hexagonal SiC (carborundum) [P6₃mc], substitutional F on the C site at the Si core of the vacancy Frank partial, 4H polytype, b = 1/4[0001], ξ along ⟨11-20⟩, faulted (0001) plane, lowest-energy core among those searched, 12.3 Å line length per defect; HSE06 on r2SCAN geometries (remark: the same calculation in r2SCAN missed its lab check in Si); defect–dislocation interaction energy, attraction counted as positive, Fermi energy 0.59 eV above the valence band edge 1.57 eV; defect–dislocation interaction energy, attraction counted as positive, Fermi energy 2.27 eV above the valence band edge 3.51 eV
cubic GaAs (gallium monoarsenide) [F4̄3m], Mg substituting for Ga at the Ga core of an intrinsic (vacancy-type) Frank partial, b = 1/3⟨111⟩, line direction ⟨110⟩, stacking fault on (111), lowest-energy core structure found, one defect per 16.0 Å of dislocation line; HSE06 on r2SCAN geometries (remark: the same calculation in r2SCAN missed its lab check in Si; includes the potential of a charged line, which depends on the cell); segregation energy to the dislocation for charge state -1, sign chosen so that positive means attraction 0.68 eV